At the HISS level, a WN₂(10-11) slab [P6₄22, No. 181] (t_film = 15.8 Å) shows a calculated smallest direct gap of 1.293 eV. At the PBEsol+D3(BJ) level, a Sn₅S₆(110) slab [C2/m, No. 12] (t_film = 11.8 Å) (remark: doubtful: the cells may differ in a second way, such as a distortion that only some of them made, so their differences needn't come from the stated change) shows a calculated smallest direct gap of 0.930 eV. According to r2SCAN+D3(BJ)+SOC, an InNaSi₂O₆(001) slab [C2/c, No. 15] (t_film = 10.3 Å) has a calculated smallest direct gap of 1.835 eV. At the r2SCAN+D3(BJ) level, K₃Cl₂I [P-3m1, No. 164] shows a calculated smallest direct gap of 4.328 eV. According to r2SCAN+rVV10, a 2D sheet of Bi₂Sb₄S₄Te₅ [Cm, No. 8] (2 ML) has a calculated smallest direct gap of 0.491 eV. According to HISS, In2Al3As5 [Cm] has a calculated smallest direct gap of 2.092 eV. At the r2SCAN+D3(BJ) level, an Al₂In₃Sb₅(100) slab [I-4m2, No. 119] (t_film = 9.0 Å) shows a calculated smallest direct gap of 1.089 eV. At the WC level, a thin film exposing the (11-20) face of Ga₄BP₄Sb (thickness ≈ 8 Å, indices referred to the ordered cell, N substituted for the outermost P) shows a calculated smallest direct gap of 0.507 eV. According to HSE06@PBE, a 2D sheet of SnGeSb₄Te₈ [C2/m, No. 12] (2 ML) has a calculated smallest direct gap of 0.687 eV. According to HSE06, a NiZrGe(010) slab [Pnma, No. 62] (t_film = 3.9 Å) (remark: doubtful) has a calculated smallest direct gap of 0.569 eV. At the HSE06 level, the (101) surface of Ta2NbO6 [P42/mnm] (8.6 Å film) shows a calculated smallest direct gap of 0.706 eV. At the HSE06+D3(BJ) level, a 2D sheet of V₂MgO₂F₈ [C2/m, No. 12] (layer number N = 1) shows a calculated smallest direct gap of 5.491 eV. According to WC, a 2D sheet of ScI₃ [R-3, No. 148] (4 ML) has a calculated smallest direct gap of 2.279 eV. According to HISS, Ge₂HfTiO₆ [R3m, No. 160] has a calculated smallest direct gap of 4.232 eV. At the HSE06 level, the (001) surface of Sr2TaN3 [C2/c] (6.2 Å film) shows a calculated smallest direct gap of 2.338 eV. At the HSE06 level, the (010) surface of In4GaPSb4 [Cm] (4.5 Å film) shows a calculated smallest direct gap of 1.976 eV.